DFT results

Task: estimate the r2SCAN result for Bi3HfNbO9 in P21.
Answer: calculated least direct gap slope with log volume -1.84 eV and hydrostatic bulk modulus 70.0 GPa

Task: estimate the r2SCAN result for Ni2RhGa3 in P4/mmm.
Answer: mean Bader charge (Ni) -0.34 e, mean Bader charge (Rh) -0.68 e and mean Bader charge (Ga) 0.45 e

Task: estimate the r2SCAN result for Y2Ni5B4 in C2/m.
Answer: interband ε2 (3 eV) 12 and interband ε2 (5 eV) 6.9

Q: What does r2SCAN give for Ag2Ga2Sn in P4/mbm?
A: The interband ε2 (0.5 eV) is 163, the interband ε2 (0.75 eV) is 131, the interband ε2 (1 eV) is 84, the interband ε2 (1.25 eV) is 55, the interband ε2 (1.5 eV) is 33 and the interband ε2 (2 eV) is 15.

Q: What does r2SCAN give for HfCoP in P21/m?
A: The mean Bader charge (Hf) is 1.64 e, the mean Bader charge (Co) is -0.25 e and the mean Bader charge (P) is -1.39 e.

Task: estimate the r2SCAN result for Tl2HfF6 in P-3m1.
Answer: volume 17.2 Å³ per atom

Q: What does r2SCAN give for Sc6AgTe2 in P-62m?
A: The net magnetic moment is 0.06 μB per atom.

Task: estimate the r2SCAN result for VMnAlB2 in Amm2.
Answer: nearest neighbours (B–B) 1.76 Å, nearest neighbours (V–B) 2.21 Å, nearest neighbours (Mn–B) 2.24 Å and nearest neighbours (Al–B) 2.26 Å